DFT results

Cd3ZnTe4 (I-42m), (102) surface, ending in Te over Cd3ZnTe2 by r2SCAN+rVV10 => directionally averaged tensile surface stress 0.3 N/m
Rh$_4$HfY$_3$ (P4/mmm, #123), (110) surface, Rh4HfY3-terminated, with Rh4HfY3 beneath by r2SCAN => directionally averaged tensile surface stress 3.3 N/m
cubic perovskite SrGeO$_3$, (211) surface, terminated by a half-occupied layer of O, with SrGeO beneath by r2SCAN => directionally averaged tensile surface stress 0.0 N/m
TiScN$_2$ (R$\bar{3}$m, #166), (0001) surface, terminated by a half-occupied layer of Sc, with N beneath by r2SCAN => directionally averaged tensile surface stress 1.6 N/m
Au2HfIn (Fm-3m), (100) surface, ending in half a plane of Au over HfIn by r2SCAN => directionally averaged tensile surface stress 1.6 N/m
C16H26Cu2N4O12 (P-1), (10-1) surface, ending in H (out of CH3O2) over H (out of H2O), CH (out of CH2O), H, C, H, 2 H, H, O, HO (out of CH2O), C, HO (out of H2O), C3N, CH2O2 (out of CH3O2) and O by r2SCAN+rVV10 => directionally averaged tensile surface stress 0.1 N/m
CoMg$_5$O$_6$ (C2/m, #12), (10$\bar{1}$) surface, CoMg5O6-terminated, with CoMg5O6 beneath by r2SCAN+U => directionally averaged tensile surface stress 3.6 N/m
zhangpeishanite (BaClF), (100) surface, BaClF-terminated, with BaClF beneath by r2SCAN => directionally averaged tensile surface stress 0.1 N/m
VMnBiO$_5$ (P$\bar{1}$, #2), (010) surface, O-terminated, with V beneath by r2SCAN+U => directionally averaged tensile surface stress 1.3 N/m
ZnBa$_2$As$_2$ (Ibam, #72), (011) surface, As-terminated, with Ba beneath by r2SCAN+rVV10 => directionally averaged tensile surface stress 0.9 N/m
Nb4FeP (P4/mcc), (110) surface, ending in half a plane of Nb over Nb by r2SCAN => directionally averaged tensile surface stress 0.6 N/m
RhLaCa$_2$ (Cmcm, #63), (021) surface, Ca-terminated, with Ca and Rh beneath by r2SCAN => directionally averaged tensile surface stress 0.2 N/m
Ta$_4$ScC$_4$ (I4/m, #87), (310) surface, Ta-terminated, with ScTa$_2$C$_4$ beneath by r2SCAN => directionally averaged tensile surface stress 3.9 N/m
Pt$_2$Ni$_5$ (C2/m, #12), (001) surface, terminated by a half-occupied layer of Ni, with Pt beneath by r2SCAN => directionally averaged tensile surface stress 2.4 N/m
YNiC2 (Amm2), (100) surface, ending in half a plane of Y over NiC2 by r2SCAN => directionally averaged tensile surface stress 0.4 N/m
GaTaO4 (Cmmm), (010) surface, ending in O over GaTaO2 by r2SCAN => directionally averaged tensile surface stress 1.6 N/m
orthorhombic perovskite VScO$_3$, (001) surface, O-terminated, with 2 O and Sc beneath by r2SCAN+U => directionally averaged tensile surface stress 4.6 N/m
CrAlLa$_3$S$_7$ (P2$_1$, #4), (001) surface, S-terminated, with S and La beneath by r2SCAN => directionally averaged tensile surface stress 1.3 N/m
ilmenite TiCoO$_3$, (10$\bar{1}$1) surface, O-terminated, with Co beneath by r2SCAN+U => directionally averaged tensile surface stress -0.8 N/m
CdIn4As4Se (R3m), (11-20) surface, ending in CdIn4As4Se over CdIn4As4Se by r2SCAN+rVV10 => directionally averaged tensile surface stress 0.5 N/m
Co$_2$ScCP (Cmcm, #63), (100) surface, Co2ScCP-terminated, with Co2ScCP beneath by r2SCAN => directionally averaged tensile surface stress 0.7 N/m
Ir$_3$Cr (Pm$\bar{3}$m, #221), (110) surface, terminated by a half-occupied layer of CrIr, with 2 Ir beneath by r2SCAN => directionally averaged tensile surface stress 2.1 N/m
MnYSe$_3$ (Pnma, #62), (100) surface, Se-terminated, with Y beneath by r2SCAN => directionally averaged tensile surface stress 1.1 N/m
Nb$_3$NiSe$_6$ (P6$_3$22, #182), (0001) surface, terminated by a half-occupied layer of Ni, with 3 Se beneath by r2SCAN => directionally averaged tensile surface stress -0.1 N/m
2H-ZnSe, (21$\bar{3}$0) surface, ZnSe-terminated, with ZnSe beneath by r2SCAN => directionally averaged tensile surface stress 0.2 N/m
Au2InGa2 (P63/mmc), (10-11) surface, ending in Ga over InGa by r2SCAN => directionally averaged tensile surface stress 0.0 N/m
Rh$_3$ZrB (Pm$\bar{3}$m, #221), (111) surface, terminated by a half-occupied layer of B, with ZrRh$_3$ beneath by r2SCAN => directionally averaged tensile surface stress 2.1 N/m
Sr2Sn (Pnma), (101) surface, ending in Sr over Sn by r2SCAN => directionally averaged tensile surface stress 0.4 N/m
AlIn$_3$As$_4$ (P$\bar{4}$3m, #215), (210) surface, terminated by a half-occupied layer of In, with As beneath by r2SCAN+rVV10 => directionally averaged tensile surface stress 1.1 N/m
Ge$_2$SbTe$_4$ (C2/m, #12), (001) surface, Te-terminated, with Ge beneath by r2SCAN+rVV10 => directionally averaged tensile surface stress 0.0 N/m
Al$_6$Rh$_5$ (Immm, #71), (011) surface, Al-terminated, with Rh and Al beneath by r2SCAN => directionally averaged tensile surface stress 0.9 N/m
Gd-Ir-Al compound Gd2Ir3Al9 (Cmcm, orthorhombic), (100) slab, top layer GdIrAl2, then Al by r2SCAN => directionally averaged tensile surface stress 1.6 N/m